| Compound | Space group | Case | Method | Smallest-magnitude principal value of the ¹³C hyperfine tensor [MHz] | Middle principal component of the carbon-13 HFC tensor (ordered by magnitude) [MHz] | Largest-magnitude principal value of the ¹³C hyperfine tensor [MHz] | Core-polarization contribution to the ¹³C isotropic hyperfine coupling constant [MHz] |
|---|---|---|---|---|---|---|---|
| 4H-carborundum | P63mc | Hg atom occupying a Si lattice site (Hg_Si), 4H polytype, charge +1, spin 3/2, on the hexagonal site of Si, about C3v symmetry, nucleus: C with 3 Si at 1.86 Å and 1 Hg at 2.19 Å, with the most spin, mean of 4 alike | HSE06 | -2.41 | -2.67 | 35.2 | -16.6 |